Calculations on a crystal of GaAs with beryllium doping of 10^19.2 per cm³, thermally annealed at 400 °C following 900 °C growth at anion share 0.7 under hydrogen at 10^−1 bar with HSE (33% exact exchange) defect energies in mass action (remark: in holes, at the solubility limit) yield a log10 of the doping limit in cm⁻³ of 19.91.
With our DFT code (r2SCAN), we obtain for a crystal of WSe2 with niobium doping of 10^19.83 per cm³, thermally annealed at 425 °C following 900 °C growth at anion share 0.3 under hydrogen at 10^−3.5 bar (remark: in holes, at the solubility limit) a log10 of the doping limit in cm⁻³ of 20.95.
Calculations on SnS, doped with 10^19.55 cm⁻³ Na, grown at 550 °C with anion share 1 with VASP (PBEsol) (remark: in holes, at the solubility limit) yield a log10 of the doping limit in cm⁻³ of 20.55.
Calculations on MoS2:Nb ([Nb] = 10^19 cm⁻³, growth temperature 1100 °C, anion share 0.85) with our DFT code (r2SCAN) (remark: in holes, at the solubility limit) yield a log10 of the doping limit in cm⁻³ of 20.89.
Calculations on Ge, doped with 10^20.25 cm⁻³ Ga, grown at 600 °C with VASP (PBEsol with hybrid band edges) (remark: in holes, at the solubility limit) yield a log10 of the doping limit in cm⁻³ of 20.39.
With our DFT code (r2SCAN), we obtain for GaSb:Zn ([Zn] = 10^18.5 cm⁻³, growth temperature 520 °C, anion share 0.5) (remark: in holes, at the solubility limit) a log10 of the doping limit in cm⁻³ of 20.61.
With VASP (PBEsol), we obtain for WS2 grown in a hydrogen ambient (10^0 bar, 1100 °C, anion share 0.75) with Ta at a doping level of 10^20.7 cm⁻³ (remark: hydrogen from H2 or its compound with the anion, whichever gives it the lower chemical potential; in holes, at the solubility limit) a log10 of the doping limit in cm⁻³ of 20.97.
With our DFT code (r2SCAN), we obtain for SnS–SnSe alloy (10% SnSe) doped with Ag to 10^18.55 cm⁻³, grown at 400 °C, anion share 1 and a hydrogen partial pressure of 10^−1.5 bar, with a post-growth anneal at 400 °C (remark: hydrogen from H2 or its compound with the anion, whichever gives it the lower chemical potential; in holes, at the solubility limit) a log10 of the doping limit in cm⁻³ of 19.83.
With our DFT code (r2SCAN), we obtain for WS2 with 25% WSe2, doped with 10^20.5 cm⁻³ Ta, grown at 850 °C with anion share 0.6 and 10^−3 bar of hydrogen, annealed at 775 °C (remark: hydrogen from H2 or its compound with the anion, whichever gives it the lower chemical potential; in holes, at the solubility limit) a log10 of the doping limit in cm⁻³ of 20.71.
Calculations on 4H-SiC grown at T = 2200 °C with anion share 1 and doped with Al to 10^20.3 cm^-3 with our DFT code (r2SCAN) (remark: in holes, at the solubility limit) yield a log10 of the doping limit in cm⁻³ of 20.65.
Calculations on a crystal of GaP with beryllium doping of 10^19.3 per cm³, thermally annealed at 475 °C following 1000 °C growth at anion share 0.5 under hydrogen at 10^−1 bar with VASP (PBEsol) (remark: in holes, at the solubility limit) yield a log10 of the doping limit in cm⁻³ of 20.43.
Calculations on Ge_(1−x)Si_x (x = 15%) doped with 10^19.8 cm⁻³ Ga and grown at 575 °C with HSE (25% exact exchange in Si, 33% in Ge) defect energies with mass action (remark: in holes, at the solubility limit) yield a log10 of the doping limit in cm⁻³ of 20.28.
With our DFT code (r2SCAN), we obtain for GaP with an InP content of 10% and beryllium doping of 10^19.1 cm⁻³, for a growth temperature of 1000 °C and an anion share of 0.45 (remark: in holes, at the solubility limit) a log10 of the doping limit in cm⁻³ of 20.17.
Calculations on CdTe doped to 10^18.3 atoms/cm³ with lithium and to 10^17 atoms/cm³ with chlorine (grown at 625 °C, anion share 0.8) with our DFT code (r2SCAN) (remark: in holes, at the solubility limit) yield a log10 of the doping limit in cm⁻³ of 17.69.
Calculations on SnSe, doped with 10^18.5 cm⁻³ Na and 10^17 cm⁻³ Y, grown at 300 °C with anion share 1 and 10^−2 bar of hydrogen, annealed at 250 °C with VASP (PBEsol with hybrid band edges) (remark: in holes, at the solubility limit) yield a log10 of the doping limit in cm⁻³ of 18.02.
With HSE (32% exact exchange) defect energies with charge neutrality, we obtain for AlGaN:Si (Al content 33%, Si concentration 10^19.3 cm⁻³, T_growth = 1200 °C, Δμ(N) = −1 eV) (remark: the most electrons that any dose of the donor gives) a log10 of the doping limit in cm⁻³ of 19.68.
With VASP (PBEsol), we obtain for GaSb:Be ([Be] = 10^19.72 cm⁻³, growth temperature 700 °C, anion share 1) (remark: in holes, at the solubility limit) a log10 of the doping limit in cm⁻³ of 20.56.
Calculations on GaSb with a GaAs content of 20% and beryllium doping of 10^15.3 cm⁻³, for a growth temperature of 550 °C and an anion share of 0.42 with VASP (PBEsol with hybrid band edges) (remark: in holes, at the solubility limit) yield a log10 of the doping limit in cm⁻³ of 19.54.
With VASP (PBEsol with hybrid band edges), we obtain for ZnTe:As ([As] = 10^18.2 cm⁻³, growth temperature 720 °C, anion share 0.2) (remark: in holes, at the solubility limit) a log10 of the doping limit in cm⁻³ of 18.94.
With our DFT code (r2SCAN), we obtain for gallium-doped silicon with a dopant concentration of 10^19.15 cm⁻³, grown at 1200 °C under a hydrogen partial pressure of 10^−3.5 bar and subsequently annealed at 400 °C (remark: in holes, at the solubility limit) a log10 of the doping limit in cm⁻³ of 20.51.
With VASP (PBEsol with hybrid band edges), we obtain for GaAs:Zn ([Zn] = 10^19.15 cm⁻³, growth temperature 950 °C, anion share 0.5) (remark: in holes, at the solubility limit) a log10 of the doping limit in cm⁻³ of 20.10.
With our DFT code (r2SCAN), we obtain for MoS2–WS2 alloy (30% WS2) doped with Nb to 10^20.7 cm⁻³, grown at 1100 °C, anion share 0.88 and a hydrogen partial pressure of 10^−4 bar, with a post-growth anneal at 675 °C (remark: hydrogen from H2 or its compound with the anion, whichever gives it the lower chemical potential; in holes, at the solubility limit) a log10 of the doping limit in cm⁻³ of 20.89.
With VASP (PBEsol with hybrid band edges), we obtain for CdTe, doped with 10^17.75 cm⁻³ As, grown at 1000 °C with anion share 0.2 (remark: in holes, at the solubility limit) a log10 of the doping limit in cm⁻³ of 18.41.